[PBEsol on rescaled r2SCAN geometries] rhodium metal (Rh) (No. 225), cleavage along a (111) plane decorated with H interstitials, 8.0 H per nm² or 1 per 2 primitive cells of the plane, neutral cell, cut between atomic planes 2.19 Å apart: change in relaxed ideal work of fracture per H atom (energy at the new surface minus that in the bulk, negative if embrittling) = -0.77 eV, relative change in relaxed cleavage energy compared with the pristine crystal = -20.2 %
[r2SCAN] amorphous In-Ga-Zn oxide (In:Ga:Zn = 1:3:2), Zn atom (bonded to 4 O; 3.10 Å from the defect) at interstitial H (charge -1; as H on metal; nearest metals Ga at 1.6 Å, Zn at 2.3 Å, Zn at 2.4 Å, Ga at 2.7 Å and Zn at 3.1 Å) (remark: such values missed their lab check; a learned potential made the glass; usually not the lowest form at this charge): ⁶⁷Zn quadrupolar coupling constant C_Q = 20.4 MHz, ηQ = 0.85
[harmonic transition-state theory on RPBE//rev-vdW-DF2] reaction TiCpCl3* → TiCpCl2* + Cl* on Si-terminated C54-TiSi2(111) precovered with 5.1 I per nm², 1.36 nm² cell (remark: any barrier to entering the layer is left out; may be too fast, as any rise to the separated fragments isn't counted): log10 of the reactive sticking coefficient at 300 °C, neglecting site blocking by the layer = -16.6
[HSE06] baddeleyite-type hafnia, technetium at the hafnium position, charge +1, spin 1, about C1 symmetry, nucleus: Tc with 7 O at 1.93 to 2.15 Å, part of the defect and with the most spin (remark: not checked against measurements): ⁹⁹Tc quadrupole coupling χ = eQV_zz/h = -27.0 MHz, quadrupolar asymmetry parameter ηQ = 0.65
[r2SCAN] Si at the Σ7 (321)[-111] symmetric tilt grain boundary in bcc W, one solute atom per 0.94 nm² (remark: not checked against measurements): free-surface segregation energy, ΔE_seg^FS, relative to substitutional solute in bulk W, for the lowest-energy site on either fracture surface (negative = segregation favored) = -2.30 eV
[r2SCAN + transition-state theory] H at an interstitial site in amorphous Ga-Zn oxide (Ga:Zn = 1:5 at. ratio), 150-atom sample no. 7 (remark: a learned potential made the glass; the activation energy is too high, to judge by measurements): log₁₀ Dq (cm² s⁻¹), q = +1, at 100 °C = -17.4, log₁₀ Dq (cm² s⁻¹), q = +1, at 200 °C = -13.9, log₁₀ Dq (cm² s⁻¹), q = +1, at 300 °C = -11.7, log₁₀ Dq (cm² s⁻¹), q = +1, at 400 °C = -10.1
[r2SCAN with HSE06 band edges] orthorhombic perovskite PZO (No. 55), Ru_Zr center (remark: a further charge may be stable): lowest stable charge state = -4 e
[HSE06-D3(BJ) on r2SCAN+rVV10 geometries] 180°-twisted GeI2 bilayer shifted halfway from AbC AcB to AbC BaC stacking, sites lettered from the bottom, anions in capitals (remark: not checked against measurements; sensitive to the layer spacing, which this method didn't relax): energy measured from that of the AbC AcB stacking sequence = 19.60 meV per unit cell
[r2SCAN+rVV10] single Re atom on freestanding 1T-HfSe2 monolayer with one Se vacancy in the top Se layer, at the transition state for passing through: E_def(sheet) = 3.99 eV
[r2SCAN] vanadium trialuminide (Al3V) (No. 139), N_i–Va_Al complex, vacancy on the 4d Al site, D022 structure: relaxation volume V_rel calculated with a supercell of 256 lattice sites = 0.5 Å³, shortest defect–Al distance = 1.91 Å, N defect to vacant-site-center distance = 2.15 Å
[ωB97M-V/C-PCM//B3LYP-D4] aqueous OH⁻ cleavage of the B-N bond of the B(NH2)2-NHB(NH2)2 cluster, a model of boron nitride, 3 further explicit waters, etchant at 1 mol/L, associative path (remark: this method missed its lab check): ΔG(separated reactants → product complex) at 25 °C = 3.6 kJ mol⁻¹
[LAK on r2SCAN geometries] amorphous In-Ga mixed oxide with a molar In-to-Ga ratio of 1:2, Ga atom (bonded to 4 O; 2.91 Å from the defect) at an O vacancy holding one H (charge -1; as H on metal; the missing O was bonded to 3 Ga; nearest metals Ga at 1.9 Å, Ga at 2.2 Å, Ga at 2.5 Å, Ga at 2.5 Å and Ga at 2.9 Å) (remark: such values missed their lab check; a learned potential made the glass; metals trap two of the electrons, and in HSE06 such forms are almost never as stable as charge +1; includes a lasting rearrangement of the glass): gallium-71 quadrupolar coupling C_Q = -19.7 MHz